Task: estimate the r²SCAN-D4/SMD//B3LYP-D4 result for the aqueous cleavage of the Si-O bond of SiH-O at a corner of the cage Si4O6, whose other corners bear H (a cluster model of hydrogen silsesquioxane) by water (helped by H3PO4) (plus 3 explicit H2O, etchant conc. 1 M, proceeding associatively on a path other than the lowest found) (remark: this method missed its lab check).
Answer: activation free energy at 25 °C (largest rise from the reactants or any earlier minimum) 42.1 kJ/mol

Task: estimate the r²SCAN-D4/SMD//B3LYP-D4 result for the cleavage of the Si–Cl bond by water, assisted by H3PO4, in the Si(SiH3)3–Cl cluster model of halogen-etched silicon in aqueous solution (3 additional explicit water molecules, 1 M etchant, associative mechanism) (remark: this method missed its lab check).
Answer: activation free energy at 25 °C (largest rise from the reactants or any earlier minimum) 44.7 kJ/mol and log10 of the per-bond transition state theory rate in s⁻¹ at 25 °C in 1 M etchant 5.0

Q: What does LC-ωPBE-D3(BJ)/SMD//B3LYP-D4 give for aqueous Si-O scission with H2PO4⁻ as the etching species (Si(OSiH3)F2-OSiH3 cluster for SiO2) (1 M etchant plus 3 more explicit water molecules, associative channel, second alternative to the lowest channel identified) (remark: this method missed its lab check)?
A: The activation free energy at 25 °C (largest rise from the reactants or any earlier minimum) is 44.9 kJ/mol.

Q: What does ωB97M-V/SMD//B3LYP-D4 give for the aqueous cleavage of the Ge-N bond of Ge(OH)3-NHGe(OH)3 (a cluster model of the oxidised surface of a nitride of Ge) by HF2⁻ (3 further explicit waters, etchant at 1 mol/L, associative path) (remark: this method missed its lab check)?
A: The activation free energy at 25 °C (largest rise from the reactants or any earlier minimum) is 27.6 kJ/mol and the log10 of the per-bond transition state theory rate in s⁻¹ at 25 °C in 1 M etchant is 8.0.

Q: What does LC-ωPBE-D3(BJ)/SMD//B3LYP-D4 give for aqueous-phase silicon–nitrogen bond scission by two HF in silicon nitride modeled as the Si(NH2)3-N(SiH3)2 cluster (associative route in 1 M pre-associated etchant with 3 extra explicit solvent waters) (remark: this method missed its lab check; probably overstates the barrier, as another protonated group would leave first; another path, with a much lower barrier, may be taken instead; ωB97M-V's Si-N barriers are far below those from measured etch rates)?
A: The activation free energy at 25 °C (largest rise from the reactants or any earlier minimum) is 75.6 kJ/mol and the log10 of the per-bond transition state theory rate in s⁻¹ at 25 °C with 1 M preformed etchant complex is -0.5.

Q: What does PBE0-D3(BJ)/SMD//B3LYP-D4 give for the oxidation of the In–As bond in the InAs cluster model In(OH)2(H2O)-AsH2 by Br2 in aqueous solution (3 additional explicit water molecules, 1 M etchant, stepwise oxidation, alternative to the lowest pathway found) (remark: this method missed its lab check; rough, as a constrained structure stands in for a saddle; the metal has fewer neighbors than in many solids, so may react far more easily than its film; the metal may hold too few waters; ωB97M-V's barriers on metals are below measured ones)?
A: The activation free energy at 25 °C (largest rise from the reactants or any earlier minimum) is 18.3 kJ/mol.

Task: estimate the ωB97M-V/SMD//B3LYP-D4 result for the aqueous cleavage of the Si-O bond of SiF3-OAs(OH)2 (a cluster model of arsenic-doped oxide) by HF with H3O⁺ (associative route in 1 M pre-associated etchant with 3 extra explicit solvent waters) (remark: this method missed its lab check).
Answer: activation free energy at 25 °C (largest rise from the reactants or any earlier minimum) 33.1 kJ/mol and log10 of the per-bond transition state theory rate in s⁻¹ at 25 °C with 1 M preformed etchant complex 7.0

Q: What does LC-ωPBE-D3(BJ)/SMD//B3LYP-D4 give for aqueous Ti-O scission with HF2⁻ as the etching species (TiF3-OTi(OH)3 cluster for TiO2) (3 additional explicit waters, etchant concentration 1 mol/L, via initial coordination of the entering group to the metal) (remark: this method missed its lab check; the metal has fewer neighbors than in many solids, so may react far more easily than its film; the metal may hold too few waters; ωB97M-V's barriers on metals are below measured ones; forms with a further bridge, which can be much lower, were left out)?
A: The activation free energy at 25 °C (largest rise from the reactants or any earlier minimum) is 40.0 kJ/mol and the log10 of the per-bond transition state theory rate in s⁻¹ at 25 °C in 1 M etchant is 5.8.

Q: What does ωB97M-V/C-PCM//B3LYP-D4 give for splitting of Si(CH3)3–CH3 (a cluster mimicking low-k organosilica) at the Si–C bond by HF2⁻ under aqueous conditions (3 additional explicit water molecules, 1 M etchant, direct pathway without an adduct, not the lowest path found) (remark: this method missed its lab check)?
A: The activation free energy at 25 °C (largest rise from the reactants or any earlier minimum) is 225.2 kJ/mol.

Task: estimate the LC-ωPBE-D3(BJ)/SMD//B3LYP-D4 result for the aqueous cleavage of the Ge-H bond of GeH(SiH3)F-H (a cluster model of SiGe) by HF2⁻ (3 further explicit waters, etchant at 1 mol/L, an alternative to the lowest path found, direct path with no adduct) (remark: this method missed its lab check; ωB97M-V's barriers for Ge and SiGe are far above those from measured etch rates).
Answer: activation free energy at 25 °C (largest rise from the reactants or any earlier minimum) 126.7 kJ/mol

Q: What does ωB97M-V/C-PCM//B3LYP-D4 give for the oxidative reaction of CH3C(O)OOH with the Ge–Ge linkage of GeF3–GeH3 (a molecular model of germanium) in aqueous medium (stepwise oxidation mechanism, 3 additional explicit waters, etchant concentration 1 mol/L) (remark: this method missed its lab check; B3LYP-D4 and ωB97M-V disagree, so the saddle may be misplaced; ωB97M-V's barriers for Ge and SiGe are far above those from measured etch rates)?
A: The activation free energy at 25 °C (largest rise from the reactants or any earlier minimum) is 79.1 kJ/mol and the log10 of the per-bond transition state theory rate in s⁻¹ at 25 °C in 1 M etchant is -1.1.

Q: What does ωB97M-V/C-PCM//B3LYP-D4 give for aqueous Si-O scission with HF2⁻ as the etching species (Si(OSiH3)2F-OSiH3 cluster for SiO2) (3 additional explicit water molecules, 1 M etchant, associative mechanism) (remark: this method missed its lab check; B3LYP-D4 and ωB97M-V disagree, so the saddle may be misplaced)?
A: The activation free energy at 25 °C (largest rise from the reactants or any earlier minimum) is 57.0 kJ/mol and the log10 of the per-bond transition state theory rate in s⁻¹ at 25 °C in 1 M etchant is 2.8.

Task: estimate the LC-ωPBE-D3(BJ)/SMD//B3LYP-D4 result for the cleavage of the Si–Si bond in the Si cluster model Si(OH)3-SiH3 by aqueous F⁻ (1 further explicit water, etchant at 1 mol/L, associative path) (remark: this method missed its lab check; with so few waters the separated reactants lie too high, so the etchant seems too reactive).
Answer: activation free energy at 25 °C (largest rise from the reactants or any earlier minimum) 31.5 kJ/mol and log10 of the per-bond transition state theory rate in s⁻¹ at 25 °C in 1 M etchant 7.3

Task: estimate the r²SCAN-D4/SMD//B3LYP-D4 result for the cleavage by aqueous HCl of the Zr–N bond in a ZrF3-NHZr(OH)3 cluster modeling the oxidized surface of zirconium nitride (3 more waters included explicitly, 1 mol dm⁻³ etchant with its components already associated, metal first takes up the new ligand) (remark: this method missed its lab check; the metal has fewer neighbors than in many solids, so may react far more easily than its film; the metal may hold too few waters; ωB97M-V's barriers on metals are below measured ones; forms with a further bridge, which can be much lower, were left out).
Answer: activation free energy at 25 °C (largest rise from the reactants or any earlier minimum) 59.6 kJ/mol and log10 of the per-bond transition state theory rate in s⁻¹ at 25 °C with 1 M preformed etchant complex 2.3

Task: estimate the PBE0-D3(BJ)/SMD//B3LYP-D4 result for the splitting of the silicon model compound SiH2(SiH3)-SiH3 at the Si-Si bond by HCl in water (3 more waters included explicitly, 1 mol dm⁻³ etchant with its components already associated, proceeds directly with no adduct) (remark: this method missed its lab check).
Answer: activation free energy at 25 °C (largest rise from the reactants or any earlier minimum) 130.8 kJ/mol and log10 of the per-bond transition state theory rate in s⁻¹ at 25 °C with 1 M preformed etchant complex -10.1

Task: estimate the LC-ωPBE-D3(BJ)/SMD//B3LYP-D4 result for Si-N bond scission by aqueous H3PO4 in Si(NH2)F2-NHSiH3 (a model cluster for Si3N4) (plus 3 explicit H2O, etchant conc. 1 M, proceeding associatively on a path other than the lowest found) (remark: this method missed its lab check; the vibrations don't confirm a saddle; ωB97M-V's Si-N barriers are far below those from measured etch rates).
Answer: activation free energy at 25 °C (largest rise from the reactants or any earlier minimum) 45.8 kJ/mol

Task: estimate the DLPNO-CCSD(T)/CBS//B3LYP-D4 plus ωB97M-V/SMD solvation result for the breaking of the Si-O bond in a cluster model of SiO2, Si(OSiH3)3-OH, on reaction with F⁻ in the aqueous phase (3 additional explicit water molecules, 1 M etchant, associative mechanism) (remark: this method missed its lab check).
Answer: activation free energy at 25 °C (largest rise from the reactants or any earlier minimum) 98.0 kJ/mol and log10 of the per-bond transition state theory rate in s⁻¹ at 25 °C in 1 M etchant -4.4

Q: What does PBE0-D3(BJ)/SMD//B3LYP-D4 give for the aqueous cleavage of the Ge-H bond of Ge(GeH3)F2-H (a cluster model of germanium) by F⁻ (3 further explicit waters, etchant at 1 mol/L, associative path) (remark: this method missed its lab check; ωB97M-V's barriers for Ge and SiGe are far above those from measured etch rates)?
A: The activation free energy at 25 °C (largest rise from the reactants or any earlier minimum) is 134.6 kJ/mol and the log10 of the per-bond transition state theory rate in s⁻¹ at 25 °C in 1 M etchant is -10.8.

Task: estimate the r²SCAN-D4/SMD//B3LYP-D4 result for the aqueous cleavage of the Sn-O bond of Sn(OH)3-OIn(OH)2(H2O) (a cluster model of an oxide of In, Ga, Zn or Sn, such as IGZO or ITO) by H3PO4 (3 addl. explicit H2O, 1 M etchant, alt. path (not lowest found), ligand association at the metal first) (remark: this method missed its lab check; the metal has fewer neighbors than in many solids, so may react far more easily than its film; the metal may hold too few waters; ωB97M-V's barriers on metals are below measured ones; forms with a further bridge, which can be much lower, were left out).
Answer: activation free energy at 25 °C (largest rise from the reactants or any earlier minimum) 71.5 kJ/mol

Task: estimate the r²SCAN-D4/SMD//B3LYP-D4 result for the aqueous cleavage of the Si-O bond of SiF2-O in the ring SiF2O(SiH2O)4 (a cluster model of SiO2) by F⁻ (3 further explicit waters, etchant at 1 mol/L, an alternative to the lowest path found, associative path) (remark: this method missed its lab check).
Answer: activation free energy at 25 °C (largest rise from the reactants or any earlier minimum) 37.7 kJ/mol

Q: What does ωB97M-V/SMD//B3LYP-D4 give for Si-N bond breaking by acid hydrolysis (H3O⁺ in water, Si3N4 cluster model Si(NH2)F2-NHSiH3) (3 additional explicit water molecules, 1 M etchant, associative mechanism) (remark: this method missed its lab check; probably overstates the barrier, as another protonated group would leave first; ωB97M-V's Si-N barriers are far below those from measured etch rates)?
A: The activation free energy at 25 °C (largest rise from the reactants or any earlier minimum) is 42.5 kJ/mol and the log10 of the per-bond transition state theory rate in s⁻¹ at 25 °C in 1 M etchant is 5.3.

Q: What does ωB97M-V/SMD//B3LYP-D4 give for hydrolysis of the Ga–P bond in the GaP cluster model Ga(OH)2(H2O)-PH2 by H2O in aqueous solution (hydrolyzed in pure water, 2 more waters included explicitly) (remark: this method missed its lab check; the metal has fewer neighbors than in many solids, so may react far more easily than its film; the metal may hold too few waters; ωB97M-V's barriers on metals are below measured ones)?
A: The activation free energy at 25 °C (largest rise from the reactants or any earlier minimum) is 70.5 kJ/mol and the per-bond log10 TST rate (rate in s⁻¹) in water alone at T = 25 °C is 0.4.

Q: What does PBE0-D3(BJ)/SMD//B3LYP-D4 give for B–O bond cleavage in B(OH)F-OSi(OH)3 (a borosilicate glass cluster model) by OH⁻ in aqueous solution (3 additional explicit water molecules, 1 M etchant, associative mechanism) (remark: this method missed its lab check)?
A: The activation free energy at 25 °C (largest rise from the reactants or any earlier minimum) is 64.9 kJ/mol and the log10 of the per-bond transition state theory rate in s⁻¹ at 25 °C in 1 M etchant is 1.4.

Task: estimate the PBE0-D3(BJ)/SMD//B3LYP-D4 result for the aqueous cleavage of the Zn-O bond of Zn(OH)(H2O)2-OIn(OH)2(H2O) (a cluster model of an oxide of In, Ga, Zn or Sn, such as IGZO or ITO) by acid hydrolysis with H3O⁺ (3 more waters included explicitly, 1 mol dm⁻³ etchant, proceeds by hydrolysis) (remark: this method missed its lab check; the metal has fewer neighbors than in many solids, so may react far more easily than its film; the metal may hold too few waters; ωB97M-V's barriers on metals are below measured ones; forms with a further bridge, which can be much lower, were left out).
Answer: activation free energy at 25 °C (largest rise from the reactants or any earlier minimum) 26.8 kJ/mol and log10 of the per-bond transition state theory rate in s⁻¹ at 25 °C in 1 M etchant 8.1